formula	method	remark	result
hexagonal Hf (0001) on InSe (0001) [P6_3/mmc]	r2SCAN+rVV10	this method failed a lab check: work of separation	work of separation 1.98 J m-2
Mo(110) on Zr-ended Zr2SnC(0001) (211 MAX structure)	r2SCAN+rVV10	-	work of separation 4.39 J m-2; min(W_sep, 2γ_metal) 4.39 J m-2; contact angle (CA) 72.4 deg; interface spacing 2.55 Å
C15 YPt2 (111) on hexagonal K3Sb (0001)	r2SCAN+rVV10	this method failed a lab check: work of separation	work of separation 1.01 J m-2
cubic Ir (111) on cubic ZrRu (111)	r2SCAN+rVV10	-	work of separation 4.82 J m-2; shortest film–substrate distance 2.64 Å; Φ(Ir) − Φ(ZrRu) 1.54 eV
cubic TiN (100) on monoclinic ZrSe3 (001)	r2SCAN+rVV10	this method failed a lab check: work of separation	work of separation 1.00 J m-2
cubic NaF (100) on trigonal Cs2PtC2 (11-20)	r2SCAN+rVV10	-	work of separation 0.330 J m-2; shortest film–substrate distance 2.94 Å; dipole potential step across the interface 0.157 eV
rhombohedral Bi (01-12) on hexagonal CdSe (10-10)	r2SCAN+rVV10	this method failed a lab check: work of separation	work of separation 0.408 J m-2
Pm-3m SrTiO3(110) on R-3c LaAlO3(10-14)	r2SCAN+rVV10	-	work of separation 3.52 J m-2; shortest film–substrate distance 1.89 Å; dipole potential step across the interface 0.0953 eV
cubic Xe (111) on grossite CaAl4O7 (110)	r2SCAN+rVV10	-	work of separation 0.214 J m-2; shortest film–substrate distance 2.96 Å; dipole potential step across the interface -0.641 eV
P63mc CdSe(10-10) on P2/c ScTaO4(11-1)	r2SCAN+rVV10	-	work of separation 0.513 J m-2; shortest film–substrate distance 2.32 Å; dipole potential step across the interface 0.363 eV
P-3m1 MgI2(0001) on P-3m1 La2O2S(0001)	r2SCAN+rVV10	-	work of separation 0.310 J m-2; shortest film–substrate distance 3.66 Å; dipole potential step across the interface -0.262 eV
hexagonal GaN (11-20) on monoclinic Y2MoO6 (010), fit 2	r2SCAN+rVV10	-	work of separation 2.34 J m-2; shortest film–substrate distance 1.82 Å; dipole potential step across the interface 0.0647 eV